Computed values

With DFT (r2SCAN), we obtain for a Ge dangling bond (backed by two Ge and one O) with added O near the interface of GeO2 on Ge(001) (0.8 Å into the Ge from interface 1) (remark: one site in one model; a metastable level in HSE06; a lower structure may be missing; the passivant also bonds to other atoms; includes a wider rearrangement of the stack; the same calculation in HSE06 missed its lab check) a transition level above valence band of Ge (+1/0) of 0.10 eV.
Calculations on Al$_2$O$_3$/Ge(001) interface with a nearby oxygen vacancy (0.4 Å into the amorphous Al2O3 from interface 1, the upper (001) face of Ge against Al2O3, at a site bonded to 1 Al + 2 Ge) with TASK (remark: one site in one model; a metastable level in HSE06; includes a wider rearrangement of the stack; the carrier is trapped on other atoms nearby; its rebonding leaves an atom further out short of a bond; the same calculation in HSE06 missed its lab check) yield a transition level above valence band of Ge (-1/-2) of 0.48 eV.
Calculations on HfO$_2$/Ge(001) interface with a nearby oxygen vacancy (0.2 Å into the amorphous HfO2 from interface 2, the lower (001) face of Ge against HfO2, at a site bonded to 2 Ge + 1 Hf) with DFT (r2SCAN) (remark: one site in one model; one charge is only metastable; includes a wider rearrangement of the stack; a lower structure may be missing; the same calculation in HSE06 missed its lab check) yield a transition level above valence band of Ge (+2/0) of -0.49 eV.
Calculations on interstitial H near the interface of SiO2 on Ge(001) (4.2 Å into the Ge from interface 2, bonded to 2 Ge at charge +1, bonded to 1 Ge at charge -1) with hybrid DFT (HSE06) (remark: one site in one model; its depth differs with its charge; this method missed its lab check) yield a transition level above valence band of Ge (+1/0) of 0.40 eV, a transition level below conduction band of Ge (+1/0) of 0.26 eV, a transition level above valence band of amorphous SiO2 (+1/0) of 4.16 eV, a transition level below conduction band of amorphous SiO2 (+1/0) of 3.32 eV, a transition level above valence band of Ge (0/-1) of 0.41 eV and a transition level below conduction band of Ge (0/-1) of 0.26 eV.